Task: estimate the MACE-MPA-0 (machine-learned potential) result for Mg₃Cd₃Se₂Te₄ (P3m1, trigonal).
Answer: lowest optical phonon at the zone centre (negative if imaginary) 19.64 cm⁻¹